crystal, space group, system, theory, result
Lu1 Mo1 S24 Sc22 Se24, P1, -, r²SCAN, G-modulus 31 GPa; Young's modulus 78 GPa
Co2 Fe3 Y1, P6/mmm, -, r²SCAN, maximum magnetic moment on an individual atom 2.84 Bohr magnetons; volume magnetization μ_0M 1.45 T; absolute DOS spin polarization at E_F 54 %; energetic preference for ferromagnetism over the lowest-lying alternative ordering 167 meV per magnetic atom
Be1 Cu2 S2 Se2 Si1, P1, -, HSE06, volume per atom 18.3 Å³/atom
Y6O6(CN2)2Te, P-3m1, interstitial H, "r2SCAN, against HSE06's band edges", formation energy of H_i⁺ at the VBM 1.87 eV
Rh2ZnGe2, P-3m1, -, r²SCAN, ρ 8.92 g/cm3; crystal binding energy relative to isolated atoms 4.41 eV per atom; density of states at the Fermi level 0.456 per eV per atom
Al4 Co25, I-43m, H at an interstitial site (H_i), r²SCAN, binding energy of an extra hydrogen atom to the host lattice -0.21 eV; volume change on inserting one H atom 1.8 Å³; net cell magnetic moment change ΔM for one added H atom -0.15 Bohr magnetons; net magnetic moment reduction caused by one added H atom 0.15 Bohr magnetons
O4 Tl2 W1, P-1, -, HSE06, computed minimum direct energy gap 3.23 eV
Al1 Ru7 Ti6, R-3, (14-50) slab, r²SCAN, surface energy 2.82 J/m2
C1 Ga1 V3, Cmcm, -, r²SCAN, B_0 195 GPa
Co7 Fe3, P4/mmm, -, r²SCAN, B_0 198 GPa
As3 Cs1 O12 Zr2, R-3c, -, "r2SCAN+rVV10, averaged at 300 K", avg. m_h* 14.68 m_0
Hf2 N2 Sc1 Tl2, P-3m1, -, r²SCAN, magnetic moment per atom 0.00 μB/atom